Relaxed structures from a DFT study of the reaction Al(CH3)2* → AlCH3* + CH3(g) (desorption of a radical) at a surface P atom on otherwise clean GaP(110)

They can include metastable forms and reference structures, such as a clean host or a free molecule. Learned potentials proposed many of the starting structures, and made any amorphous part.

A slab (AlC3Ga30H21P30), relaxed in r2SCAN+rVV10 with the first 24 atoms held:
85
Lattice="11.5332 0 0 0 10.8736 0 0 0 25" pbc="T T F"
H 1.922 3.625 6
H 5.767 3.625 6
H 9.611 3.625 6
H 1.922 9.062 6
H 5.767 9.062 6
H 9.611 9.062 6
H 0 0.534 6.114
H 3.844 0.534 6.114
H 7.689 0.534 6.114
H 0 5.97 6.114
H 3.844 5.97 6.114
H 7.689 5.97 6.114
P 0 1.359 7.282
P 3.844 1.359 7.282
P 7.689 1.359 7.282
Ga 1.922 2.718 7.282
Ga 5.767 2.718 7.282
Ga 9.611 2.718 7.282
P 0 6.796 7.282
P 3.844 6.796 7.282
P 7.689 6.796 7.282
Ga 1.922 8.155 7.282
Ga 5.767 8.155 7.282
Ga 9.611 8.155 7.282
P 1.923 4.019 9.214
P 5.768 4.005 9.228
P 9.609 4.014 9.215
Ga 3.854 5.371 9.178
Ga 7.683 5.371 9.175
Ga 11.53 5.371 9.172
P 1.922 9.449 9.216
P 5.768 9.448 9.217
P 9.61 9.45 9.216
Ga 3.847 10.806 9.166
Ga 7.688 10.814 9.179
Ga 11.532 10.81 9.177
P 3.85 1.304 11.088
P 7.687 1.285 11.118
P 11.53 1.286 11.12
Ga 1.916 2.654 11.112
Ga 9.604 2.654 11.117
P 3.848 6.702 11.133
P 7.691 6.703 11.125
P 11.53 6.704 11.12
Ga 1.921 8.062 11.1
Ga 5.773 8.07 11.107
Ga 9.609 8.077 11.109
Ga 5.78 2.669 11.161
P 1.918 9.46 13.01
P 5.788 9.467 13.02
P 9.598 9.469 13.02
Ga 3.857 10.797 12.989
P 1.934 4.028 13.05
P 5.771 3.967 13.113
P 9.602 4.021 13.05
Ga 3.892 5.374 13.127
Ga 7.657 5.37 13.111
Ga 11.525 5.375 13.105
Ga 11.524 10.814 13.085
Ga 7.689 10.871 13.117
Ga 1.906 7.725 14.544
Ga 9.61 7.73 14.539
Ga 1.815 2.276 14.551
Ga 9.575 2.267 14.568
Ga 5.781 7.74 14.568
P 3.869 1.261 14.955
Ga 5.898 2.641 15.093
P 11.527 6.583 15.147
P 7.698 1.122 15.161
P 11.491 1.114 15.163
P 3.84 6.621 15.161
P 7.698 6.595 15.152
H 1.254 9.508 16.389
H 6.305 9.688 16.388
Al 3.759 10.293 16.41
C 5.704 3.624 16.786
H 4.771 4.187 16.811
H 6.533 4.32 16.918
C 2.063 9.642 17.113
C 5.462 9.627 17.084
H 5.384 8.61 17.476
H 5.714 2.905 17.608
H 2.193 8.712 17.673
H 1.667 10.395 17.806
H 5.768 10.268 17.922

A slab (AlC3Ga30H21P30), relaxed in r2SCAN+rVV10 with the first 24 atoms held:
85
Lattice="11.5332 0 0 0 10.8736 0 0 0 25" pbc="T T F"
H 1.922 3.625 6
H 5.767 3.625 6
H 9.611 3.625 6
H 1.922 9.062 6
H 5.767 9.062 6
H 9.611 9.062 6
H 0 0.534 6.114
H 3.844 0.534 6.114
H 7.689 0.534 6.114
H 0 5.97 6.114
H 3.844 5.97 6.114
H 7.689 5.97 6.114
P 0 1.359 7.282
P 3.844 1.359 7.282
P 7.689 1.359 7.282
Ga 1.922 2.718 7.282
Ga 5.767 2.718 7.282
Ga 9.611 2.718 7.282
P 0 6.796 7.282
P 3.844 6.796 7.282
P 7.689 6.796 7.282
Ga 1.922 8.155 7.282
Ga 5.767 8.155 7.282
Ga 9.611 8.155 7.282
P 1.923 4.019 9.214
P 5.767 4.005 9.228
P 9.609 4.015 9.215
Ga 3.853 5.371 9.178
Ga 7.683 5.371 9.175
Ga 11.53 5.371 9.173
P 1.922 9.448 9.216
P 5.768 9.448 9.217
P 9.61 9.45 9.216
Ga 3.846 10.806 9.166
Ga 7.688 10.815 9.179
Ga 11.532 10.81 9.177
P 3.85 1.304 11.087
P 7.687 1.285 11.118
P 11.53 1.287 11.119
Ga 1.916 2.655 11.112
Ga 9.604 2.654 11.117
P 3.847 6.702 11.133
P 7.69 6.704 11.124
P 11.529 6.704 11.121
Ga 1.921 8.062 11.1
Ga 5.772 8.071 11.107
Ga 9.608 8.077 11.109
Ga 5.78 2.67 11.161
P 1.916 9.461 13.01
P 5.787 9.467 13.021
P 9.597 9.47 13.02
Ga 3.856 10.797 12.989
P 1.934 4.028 13.051
P 5.771 3.967 13.112
P 9.601 4.022 13.05
Ga 3.891 5.374 13.127
Ga 7.657 5.37 13.11
Ga 11.526 5.376 13.106
Ga 11.522 10.816 13.085
Ga 7.688 10.871 13.118
Ga 1.906 7.728 14.548
Ga 9.61 7.731 14.538
Ga 1.815 2.276 14.551
Ga 9.573 2.268 14.568
Ga 5.782 7.738 14.566
P 3.868 1.26 14.956
Ga 5.897 2.641 15.093
P 11.526 6.584 15.148
P 7.697 1.122 15.162
P 11.489 1.116 15.162
P 3.84 6.622 15.161
P 7.698 6.595 15.151
H 1.231 9.568 16.364
H 6.31 9.697 16.413
Al 3.758 10.284 16.4
C 5.704 3.627 16.785
H 4.775 4.197 16.808
H 6.538 4.318 16.917
C 2.06 9.606 17.077
C 5.458 9.633 17.097
H 2.174 8.626 17.549
H 5.383 8.617 17.495
H 5.708 2.909 17.608
H 1.708 10.3 17.851
H 5.744 10.283 17.936

A slab (AlC2Ga30H18P30, net moment 1 μB), relaxed in r2SCAN+rVV10 with the first 24 atoms held:
81
Lattice="11.5332 0 0 0 10.8736 0 0 0 25" pbc="T T F"
H 1.922 3.625 6
H 5.767 3.625 6
H 9.611 3.625 6
H 1.922 9.062 6
H 5.767 9.062 6
H 9.611 9.062 6
H 0 0.534 6.114
H 3.844 0.534 6.114
H 7.689 0.534 6.114
H 0 5.97 6.114
H 3.844 5.97 6.114
H 7.689 5.97 6.114
P 0 1.359 7.282
P 3.844 1.359 7.282
P 7.689 1.359 7.282
Ga 1.922 2.718 7.282
Ga 5.767 2.718 7.282
Ga 9.611 2.718 7.282
P 0 6.796 7.282
P 3.844 6.796 7.282
P 7.689 6.796 7.282
Ga 1.922 8.155 7.282
Ga 5.767 8.155 7.282
Ga 9.611 8.155 7.282
P 1.925 4.036 9.196
P 5.773 4 9.234
P 9.601 4.014 9.222
Ga 3.868 5.371 9.176
Ga 7.68 5.376 9.182
Ga 11.518 5.369 9.173
P 1.923 9.443 9.208
P 5.776 9.447 9.223
P 9.602 9.445 9.223
Ga 3.848 10.805 9.169
Ga 7.688 10.822 9.186
Ga 11.531 10.8 9.162
P 3.85 1.312 11.088
P 7.685 1.297 11.133
P 11.532 1.317 11.076
Ga 1.929 2.678 11.085
Ga 9.601 2.666 11.137
P 3.871 6.699 11.126
P 11.509 6.693 11.124
Ga 1.922 8.013 11.063
Ga 5.783 8.075 11.122
Ga 9.593 8.066 11.118
Ga 5.772 2.679 11.18
P 7.686 6.667 11.162
P 1.924 9.428 12.914
Ga 0.021 10.77 12.947
P 1.941 4.132 12.979
P 5.768 9.476 13.035
P 9.598 9.47 13.024
Ga 3.818 10.795 12.985
P 9.64 3.977 13.126
Ga 7.68 10.85 13.109
P 5.736 3.926 13.172
Ga 7.654 5.314 13.17
Ga 3.91 5.442 13.165
Ga 11.524 5.449 13.169
Ga 1.945 2.391 14.419
Ga 9.52 2.2 14.649
Ga 5.763 7.738 14.578
Ga 9.617 7.732 14.565
Ga 1.919 8.033 14.789
P 0.112 1.133 15.009
P 3.728 1.098 15.041
P 7.659 1.028 15.215
Ga 5.837 2.559 15.164
P 7.692 6.607 15.16
P 0.03 6.677 15.188
P 3.811 6.69 15.182
Al 1.946 10.649 16.104
C 5.606 3.569 16.829
H 4.697 4.17 16.796
H 6.457 4.239 16.972
H 5.554 2.871 17.666
C 1.865 10.55 18.047
H 0.967 10.031 18.387
H 1.854 0.687 18.467
H 2.734 10.026 18.45

A slab (AlC2Ga30H18P30, net moment 1 μB), relaxed in r2SCAN+rVV10 with the first 24 atoms held:
81
Lattice="11.5332 0 0 0 10.8736 0 0 0 25" pbc="T T F"
H 1.922 3.625 6
H 5.767 3.625 6
H 9.611 3.625 6
H 1.922 9.062 6
H 5.767 9.062 6
H 9.611 9.062 6
H 0 0.534 6.114
H 3.844 0.534 6.114
H 7.689 0.534 6.114
H 0 5.97 6.114
H 3.844 5.97 6.114
H 7.689 5.97 6.114
P 0 1.359 7.282
P 3.844 1.359 7.282
P 7.689 1.359 7.282
Ga 1.922 2.718 7.282
Ga 5.767 2.718 7.282
Ga 9.611 2.718 7.282
P 0 6.796 7.282
P 3.844 6.796 7.282
P 7.689 6.796 7.282
Ga 1.922 8.155 7.282
Ga 5.767 8.155 7.282
Ga 9.611 8.155 7.282
P 1.915 4.014 9.224
P 5.767 4.022 9.211
P 9.618 4.014 9.224
Ga 0 5.378 9.182
Ga 3.838 5.368 9.174
Ga 7.695 5.368 9.174
P 1.913 9.444 9.224
P 5.767 9.444 9.207
P 9.62 9.444 9.224
Ga 0 10.818 9.184
Ga 3.842 10.803 9.162
Ga 7.691 10.803 9.163
P 0 1.301 11.135
P 3.847 1.32 11.067
P 7.686 1.32 11.068
Ga 1.923 2.668 11.142
Ga 5.767 2.692 11.134
Ga 9.61 2.668 11.143
P 3.822 6.694 11.126
P 7.711 6.694 11.126
Ga 5.767 8.018 11.065
Ga 1.907 8.064 11.118
Ga 9.625 8.064 11.118
P 0 6.661 11.167
P 5.766 9.44 12.912
P 5.766 4.06 13.041
P 1.937 9.475 13.02
P 9.596 9.476 13.02
Ga 3.885 10.817 12.962
Ga 7.647 10.818 12.963
P 1.97 3.969 13.142
P 9.563 3.968 13.142
Ga 0 10.8 13.074
Ga 0 5.311 13.181
Ga 3.878 5.442 13.167
Ga 7.655 5.442 13.167
Ga 1.931 7.738 14.559
Ga 9.605 7.738 14.558
Ga 1.904 2.182 14.667
Ga 9.628 2.183 14.668
Ga 5.767 8.046 14.792
P 4.005 1.145 14.984
P 7.525 1.147 14.986
Ga 5.763 2.781 14.984
P -0.001 1.001 15.227
P 0.001 6.612 15.159
P 3.875 6.696 15.181
P 7.66 6.697 15.179
Al 5.766 10.644 16.097
C 5.759 3.685 16.729
H 4.85 4.275 16.848
H 6.616 4.355 16.811
H 5.81 2.942 17.527
C 5.754 10.501 18.039
H 4.902 9.907 18.378
H 6.667 10.024 18.403
H 5.68 0.618 18.496
